Calculated properties

The (11-20) surface of Sr2Ag6Sn (P-3m1) (11.9 Å film) was studied in r²SCAN+D3(BJ)-ATM, where its work function equals 3.67 eV.
Within r²SCAN+D3(BJ), a 2D sheet of hexagonal ditungsten trinitride (2L) is found to have a work function of 7.19 eV.
Nb₃B₄ (1 0 0) (Immm, No. 71) (film thickness 6.3 Å) was studied in hybrid DFT (HSE06), where its work function equals 4.12 eV. In experiments on Nb3B4 (Immm), the work function is 3.89 eV (298 K).
La₄PdNi (1 0 1) (P4/mcc, No. 124) (film thickness 9.5 Å) was studied in hybrid DFT (HSE06), where its work function equals 2.76 eV.
The (001) surface of MgYGe (I4/mmm) (22.7 Å film) was studied in HSEsol, where its work function equals 3.00 eV.
Within DFT (r2SCAN), the (010) surface of Sc3Mn2PdGe3 (Amm2) (11.3 Å film) (remark: not the ground state; doubtful) is found to have a work function of 3.37 eV.
YFePdSi₂ (1 0 0) (I4̄m2, No. 119) (film thickness 11.8 Å) was studied in DFT (LDA), where its work function equals 4.13 eV.
Within DFT (r2SCAN), Zr₂Ta₂MoC₅ (0 1 0) (Imm2, No. 44) (film thickness 4.5 Å) is found to have a work function of 3.02 eV.
Within r²SCAN+rVV10, Ta₂MoCo₉ (0001) (P3̄m1, No. 164) (film thickness 12.4 Å) is found to have a work function of 5.16 eV.
Within BEEF-vdW, the (100) surface of PtAu3 (I4/mmm) (10.3 Å film) is found to have a work function of 5.51 eV.
A (010) slab of Ru₃Ga₂Al (parent-cubic {110} orientation, thickness of about 13 Å, with replacement of the outermost gallium by indium) was studied in WC, where its work function equals 4.24 eV.
Within DFT (r2SCAN), Nb₄InC₂P (112̄0) (P6̄m2, No. 187) (film thickness 8.0 Å) is found to have a work function of 3.78 eV.
Sc₅Fe (1 0 0) (C2/m, No. 12) (film thickness 15.3 Å) was studied in DFT (PBEsol), where its work function equals 3.15 eV.
Within DFT (r2SCAN), Ca₃Al₂Ge₄ (0 1 0) (C2/m, No. 12) (film thickness 8.2 Å) (remark: doubtful) is found to have a work function of 3.52 eV.
Within AM05, a (110) slab of MnFe₂Ge (roughly 8 Å in thickness, outermost Fe sites occupied by Co) is found to have a work function of 4.45 eV.
Within DFT (LDA), a (010) slab of TaWSi (thickness ≈ 9 Å, indexed as {100} in the underlying tetragonal cell, Mo substituted for the outermost Ta) is found to have a work function of 4.41 eV.
Au₂CuSn₃ (1 1 0) (Cmcm, No. 63) (film thickness 8.3 Å) was studied in hybrid DFT (HSE06), where its work function equals 4.43 eV.
Within vdW-DF2, a (101) film of Pd4Si (about 9 Å thick, with Pt for the outermost Pd) is found to have a work function of 5.49 eV.
BaMgAg (1 0 0) (I4/mmm, No. 139) (film thickness 4.7 Å) was studied in PBEsol+D3(BJ), where its work function equals 2.59 eV.
The (010) surface of YZr5N6 (C2/m) (14.6 Å film) was studied in hybrid DFT (HSE06), where its work function equals 2.48 eV.
HfAu₅ (1 0 0) (C2/m, No. 12) (film thickness 17.6 Å) was studied in BLYP, where its work function equals 4.67 eV.
Within DFT (PBEsol), the (100) surface of B19 TiAu (Pmma) (4.6 Å film) is found to have a work function of 4.47 eV.
PdAgZn₂ (1 1 0) (Fm3̄m, No. 225) (film thickness 10.8 Å) was studied in TM, where its work function equals 4.61 eV.
A (11-20) film of PdSe (about 11 Å thick, with Te for the outermost Se) was studied in optB88-vdW, where its work function equals 4.93 eV.